Computed values

Q: What does GGA-PBEsol give for polar orthorhombic (Pca21) Hf0.5Zr0.5O2 with La on 6.25% of the cation sites, Al on 6.25% of the cation sites and compensating vacancies on 3.12% of the O sites (stress-free, one quasi-random Hf14Zr14La2Al2O62 cell, single domain, axis 1 the long one and 3 along the polarization as counted from fluorite) (remark: not checked against measurements; the polar phase is strongly distorted)?
A: The elastic constant C11 is 294 GPa, the elastic constant C22 is 348 GPa, the elastic constant C33 is 353 GPa, the elastic constant C23 is 123 GPa, the elastic constant C13 is 103 GPa and the elastic constant C12 is 123 GPa.

Task: estimate the r²SCAN result for polar orthorhombic (Pca21) HfO2 with Ce on 6.25% of the cation sites, with the dopants filling adjacent cation planes in turn, normal to the polar phase's b axis (stress-free, Hf30Ce2O64 cell, single domain, axis 1 the long one and 3 along the polarization as counted from fluorite) (remark: not checked against measurements).
Answer: elastic constant C11 372 GPa, elastic constant C22 405 GPa, elastic constant C33 396 GPa, elastic constant C23 133 GPa, elastic constant C13 110 GPa and elastic constant C12 146 GPa

Task: estimate the GGA-PBEsol result for wurtzite AlN co-doped with Zn (8.33% of cation sites) and Zr (8.33% of cation sites) ((0001) film, +3% biaxial strain, one Al40Zn4Zr4N48 SQS, single-domain) (remark: not checked against measurements).
Answer: elastic constant C11 296 GPa, elastic constant C12 107 GPa, elastic constant C13 112 GPa, elastic constant C33 213 GPa and elastic constant C44 108 GPa

Q: What does LDA give for wurtzite AlN co-doped with Zn (16.7% of cation sites) and Zr (16.7% of cation sites) ((0001) film, -3% biaxial strain, one Al32Zn8Zr8N48 SQS, single-domain) (remark: not checked against measurements)?
A: The elastic constant C11 is 330 GPa, the elastic constant C12 is 168 GPa, the elastic constant C13 is 136 GPa, the elastic constant C33 is 334 GPa and the elastic constant C44 is 70 GPa.

Task: estimate the GGA-PBEsol result for polar orthorhombic (Pca21) HfO2 with Gd on 12.5% of the cation sites and Nb on 12.5% of the cation sites (stress-free, one quasi-random Hf24Gd4Nb4O64 cell, single domain, axis 1 the long one and 3 along the polarization as counted from fluorite) (remark: not checked against measurements).
Answer: elastic constant C11 334 GPa, elastic constant C22 368 GPa, elastic constant C33 349 GPa, elastic constant C23 123 GPa, elastic constant C13 102 GPa and elastic constant C12 133 GPa

Task: estimate the LDA result for polar orthorhombic (Pca21) ZrO2 with Sr on 3.12% of the cation sites and compensating vacancies on 1.56% of the O sites ((001) film at -3% biaxial strain, one quasi-random Zr31SrO63 cell, single domain, axis 1 the long one and 3 along the polarization as counted from fluorite) (remark: not checked against measurements).
Answer: elastic constant C11 447 GPa, elastic constant C22 356 GPa, elastic constant C33 401 GPa, elastic constant C23 148 GPa, elastic constant C13 155 GPa and elastic constant C12 218 GPa

Q: What does LDA give for wurtzite AlN with Ga on 8.33% of the cation sites and Lu on 8.33% of the cation sites (stress-free, one quasi-random Al40Ga4Lu4N48 cell, single domain) (remark: not checked against measurements)?
A: The elastic constant C11 is 355 GPa, the elastic constant C12 is 143 GPa, the elastic constant C13 is 120 GPa, the elastic constant C33 is 328 GPa and the elastic constant C44 is 102 GPa.

Task: estimate the GGA-PBEsol result for lutetium-doped wurtzite AlN (16.7% of cation sites) ((0001) film, +2% biaxial strain, one Al40Lu8N48 SQS, single-domain) (remark: not checked against measurements).
Answer: elastic constant C11 291 GPa, elastic constant C12 119 GPa, elastic constant C13 116 GPa, elastic constant C33 223 GPa and elastic constant C44 106 GPa

Q: What does r²SCAN give for Ga-doped polar orthorhombic Hf0.5Zr0.5O2 (Pca2₁) with Ga on 6.25% of cation sites and charge-compensating vacancies on 1.56% of O sites ((001) film with εxx = εyy = 0% in the film plane, one quasirandom Hf15Zr15Ga2O63 supercell, monodomain, index 1 for the long axis, index 3 for the polarization direction relative to fluorite) (remark: not checked against measurements)?
A: The elastic constant C11 is 316 GPa, the elastic constant C22 is 387 GPa, the elastic constant C33 is 395 GPa, the elastic constant C23 is 131 GPa, the elastic constant C13 is 95 GPa and the elastic constant C12 is 123 GPa.

Q: What does r2SCAN+rVV10 give for boron-doped wurtzite AlN (4.17% of cation sites) ((0001) film, +1% biaxial strain, one Al46B2N48 SQS, single-domain) (remark: not checked against measurements)?
A: The elastic constant C11 is 395 GPa, the elastic constant C12 is 127 GPa, the elastic constant C13 is 109 GPa, the elastic constant C33 is 363 GPa and the elastic constant C44 is 128 GPa.

Task: estimate the LDA result for In-doped polar orthorhombic HfO2 (Pca2₁) with In on 6.25% of cation sites and charge-compensating vacancies on 1.56% of O sites ((111) film with εxx = εyy = +2% in the film plane, one quasirandom Hf30In2O63 supercell, monodomain, index 1 for the long axis, index 3 for the polarization direction relative to fluorite) (remark: not checked against measurements).
Answer: elastic constant C11 347 GPa, elastic constant C22 386 GPa, elastic constant C33 386 GPa, elastic constant C23 126 GPa, elastic constant C13 106 GPa and elastic constant C12 133 GPa

Task: estimate the HSE result for polar orthorhombic ZrO2 whose cation sites are 6.25% Gd and 3.12% Ge, with 1.56% of the O sites vacant to compensate (zero stress, single Zr29Gd2GeO63 SQS, single domain, axis 1 ∥ long axis, axis 3 ∥ P (fluorite reference)) (remark: not checked against measurements).
Answer: elastic constant C11 302 GPa, elastic constant C22 384 GPa, elastic constant C33 388 GPa, elastic constant C23 129 GPa, elastic constant C13 100 GPa and elastic constant C12 123 GPa

Q: What does r²SCAN give for wurtzite-type GaN with Sc substituting 41.7% of the cations in c-axis-oriented columns (single-domain configuration, supercell of Ga28Sc20N48, σij = 0 for all components) (remark: not checked against measurements)?
A: The elastic constant C11 is 276 GPa, the elastic constant C12 is 142 GPa, the elastic constant C13 is 123 GPa, the elastic constant C33 is 217 GPa and the elastic constant C44 is 79 GPa.

Q: What does r2SCAN+rVV10 give for polar Pca2₁ Hf0.5Zr0.5O2 with anion-site N at 3.12% and charge-compensating O vacancies at 1.56% of the O sites ((001) film with εxx = εyy = 0% in the film plane, one quasirandom Hf16Zr16O61N2 supercell, monodomain, index 1 for the long axis, index 3 for the polarization direction relative to fluorite) (remark: not checked against measurements)?
A: The elastic constant C11 is 394 GPa, the elastic constant C22 is 399 GPa, the elastic constant C33 is 402 GPa, the elastic constant C23 is 135 GPa, the elastic constant C13 is 120 GPa and the elastic constant C12 is 155 GPa.

Q: What does LDA give for wurtzite AlN co-doped with Mg (8.33% of cation sites) and Ti (8.33% of cation sites) ((0001) film, +1% biaxial strain, one Al40Mg4Ti4N48 SQS, single-domain) (remark: not checked against measurements)?
A: The elastic constant C11 is 344 GPa, the elastic constant C12 is 135 GPa, the elastic constant C13 is 120 GPa, the elastic constant C33 is 265 GPa and the elastic constant C44 is 111 GPa.

Task: estimate the r²SCAN result for wurtzite Al0.67Sc0.33N with substitutional Ti (8.33% of cations) and substitutional C (8.33% of anions) (zero external stress, random alloy modelled by one Al28Sc16Ti4C4N44 SQS, no domain walls) (remark: not checked against measurements).
Answer: elastic constant C11 302 GPa, elastic constant C12 153 GPa, elastic constant C13 133 GPa, elastic constant C33 188 GPa and elastic constant C44 107 GPa

Q: What does LDA give for neodymium-doped wurtzite AlN (16.7% of cation sites) (zero external stress, random alloy modelled by one Al40Nd8N48 SQS, no domain walls) (remark: not checked against measurements)?
A: The elastic constant C11 is 295 GPa, the elastic constant C12 is 138 GPa, the elastic constant C13 is 114 GPa, the elastic constant C33 is 299 GPa and the elastic constant C44 is 81 GPa.

Task: estimate the LDA result for P6_3mc GaN (ε_biax = -2%, (0001) film, single ferroelectric domain) (remark: not checked against measurements).
Answer: elastic constant C11 401 GPa, elastic constant C12 170 GPa, elastic constant C13 111 GPa, elastic constant C33 455 GPa and elastic constant C44 93 GPa

Q: What does LDA give for wurtzite Al0.75Sc0.25N with Ca on 8.33% of the cation sites and Ti on 8.33% of the cation sites (stress-free, one quasi-random Al28Sc12Ti4Ca4N48 cell, single domain) (remark: not checked against measurements)?
A: The elastic constant C11 is 281 GPa, the elastic constant C12 is 155 GPa, the elastic constant C13 is 136 GPa, the elastic constant C33 is 182 GPa and the elastic constant C44 is 93 GPa.

Q: What does r2SCAN+rVV10 give for Mg-doped polar orthorhombic Hf0.5Zr0.5O2 (Pca2₁) with Mg on 3.12% of cation sites and charge-compensating vacancies on 1.56% of O sites ((001) film with εxx = εyy = -1% in the film plane, one quasirandom Zr16Hf15MgO63 supercell, monodomain, index 1 for the long axis, index 3 for the polarization direction relative to fluorite) (remark: not checked against measurements)?
A: The elastic constant C11 is 412 GPa, the elastic constant C22 is 397 GPa, the elastic constant C33 is 407 GPa, the elastic constant C23 is 140 GPa, the elastic constant C13 is 128 GPa and the elastic constant C12 is 173 GPa.

Task: estimate the r²SCAN result for polar orthorhombic (Pca21) HfO2 with Zr on 50% of the cation sites, with the dopants filling adjacent cation planes in turn, normal to the polar phase's c axis (stress-free, Hf16Zr16O64 cell, single domain, axis 1 the long one and 3 along the polarization as counted from fluorite) (remark: not checked against measurements).
Answer: elastic constant C11 373 GPa, elastic constant C22 403 GPa, elastic constant C33 395 GPa, elastic constant C23 130 GPa, elastic constant C13 107 GPa and elastic constant C12 143 GPa

Q: What does GGA-PBEsol give for polar orthorhombic (Pca21) ZrO2 with Sc on 9.38% of the cation sites and V on 9.38% of the cation sites (zero stress, single Zr26Sc3V3O64 SQS, single domain, axis 1 ∥ long axis, axis 3 ∥ P (fluorite reference)) (remark: not checked against measurements)?
A: The elastic constant C11 is 275 GPa, the elastic constant C22 is 324 GPa, the elastic constant C33 is 336 GPa, the elastic constant C23 is 115 GPa, the elastic constant C13 is 79 GPa and the elastic constant C12 is 99 GPa.

Task: estimate the GGA-PBEsol result for Ba-doped polar orthorhombic Hf0.5Zr0.5O2 (Pca2₁) with Ba on 6.25% of cation sites and charge-compensating vacancies on 3.12% of O sites ((111) film with εxx = εyy = -2% in the film plane, one quasirandom Hf15Zr15Ba2O62 supercell, monodomain, index 1 for the long axis, index 3 for the polarization direction relative to fluorite) (remark: not checked against measurements).
Answer: elastic constant C11 366 GPa, elastic constant C22 303 GPa, elastic constant C33 304 GPa, elastic constant C23 87 GPa, elastic constant C13 112 GPa and elastic constant C12 140 GPa

Task: estimate the LDA result for wurtzite AlN with In on 16.7% of the cation sites, with the dopants confined to every second basal plane (stress-free, Al40In8N48 cell, single domain) (remark: not checked against measurements).
Answer: elastic constant C11 354 GPa, elastic constant C12 136 GPa, elastic constant C13 110 GPa, elastic constant C33 360 GPa and elastic constant C44 97 GPa

Q: What does r²SCAN give for wurtzite AlN with Zn on 2.08% of the cation sites and O on 2.08% of the anion sites (stress-free, one quasi-random Al47ZnN47O cell, single domain) (remark: not checked against measurements)?
A: The elastic constant C11 is 400 GPa, the elastic constant C12 is 136 GPa, the elastic constant C13 is 105 GPa, the elastic constant C33 is 380 GPa and the elastic constant C44 is 121 GPa.

Q: What does r²SCAN give for polar orthorhombic (Pca21) Hf0.5Zr0.5O2 with La on 6.25% of the cation sites and compensating vacancies on 1.56% of the O sites ((001) film at +1% biaxial strain, one quasi-random Hf15Zr15La2O63 cell, single domain, axis 1 the long one and 3 along the polarization as counted from fluorite) (remark: not checked against measurements)?
A: The elastic constant C11 is 272 GPa, the elastic constant C22 is 350 GPa, the elastic constant C33 is 350 GPa, the elastic constant C23 is 112 GPa, the elastic constant C13 is 82 GPa and the elastic constant C12 is 96 GPa.

Task: estimate the r2SCAN+rVV10 result for polar orthorhombic (Pca21) HfO2 with Lu on 3.12% of the cation sites and Ta on 3.12% of the cation sites (zero stress, single Hf30LuTaO64 SQS, single domain, axis 1 ∥ long axis, axis 3 ∥ P (fluorite reference)) (remark: not checked against measurements).
Answer: elastic constant C11 405 GPa, elastic constant C22 415 GPa, elastic constant C33 403 GPa, elastic constant C23 134 GPa, elastic constant C13 118 GPa and elastic constant C12 156 GPa

Q: What does r²SCAN give for Y-doped ferroelectric ZrO2 (Pca21, 6.25% cation substitution, 1.56% of O sites vacant for charge compensation) with dopants filling adjacent (001) cation planes one after another (zero external stress, Zr30Y2O63 periodic cell, one domain, index 1 for the long axis and 3 for the polar axis, pointing along P relative to fluorite) (remark: not checked against measurements)?
A: The elastic constant C11 is 325 GPa, the elastic constant C22 is 394 GPa, the elastic constant C33 is 395 GPa, the elastic constant C23 is 134 GPa, the elastic constant C13 is 101 GPa and the elastic constant C12 is 132 GPa.

Task: estimate the GGA-PBEsol result for Sr-doped polar orthorhombic Hf0.5Zr0.5O2 (Pca2₁) with Sr on 3.12% of cation sites and charge-compensating vacancies on 1.56% of O sites ((111) film with εxx = εyy = -1% in the film plane, one quasirandom Zr16Hf15SrO63 supercell, monodomain, index 1 for the long axis, index 3 for the polarization direction relative to fluorite) (remark: not checked against measurements).
Answer: elastic constant C11 382 GPa, elastic constant C22 369 GPa, elastic constant C33 362 GPa, elastic constant C23 125 GPa, elastic constant C13 124 GPa and elastic constant C12 155 GPa

Task: estimate the HSE result for iron-doped wurtzite GaN (8.33% of cation sites) (zero external stress, random alloy modelled by one Ga44Fe4N48 SQS, no domain walls) (remark: not checked against measurements).
Answer: elastic constant C11 357 GPa, elastic constant C12 135 GPa, elastic constant C13 102 GPa, elastic constant C33 386 GPa and elastic constant C44 96 GPa

Task: estimate the r2SCAN+rVV10 result for Mg-doped polar orthorhombic HfO2 (Pca2₁) with Mg on 3.12% of cation sites and charge-compensating vacancies on 1.56% of O sites ((111) film with εxx = εyy = +2% in the film plane, one quasirandom Hf31MgO63 supercell, monodomain, index 1 for the long axis, index 3 for the polarization direction relative to fluorite) (remark: not checked against measurements).
Answer: elastic constant C11 301 GPa, elastic constant C22 383 GPa, elastic constant C33 388 GPa, elastic constant C23 116 GPa, elastic constant C13 79 GPa and elastic constant C12 106 GPa

Q: What does GGA-PBEsol give for polar orthorhombic HfO2 with Ti substituting for 3.12% of the cations (zero stress, single Hf31TiO64 SQS, single domain, axis 1 ∥ long axis, axis 3 ∥ P (fluorite reference)) (remark: not checked against measurements)?
A: The elastic constant C11 is 380 GPa, the elastic constant C22 is 396 GPa, the elastic constant C33 is 387 GPa, the elastic constant C23 is 128 GPa, the elastic constant C13 is 112 GPa and the elastic constant C12 is 146 GPa.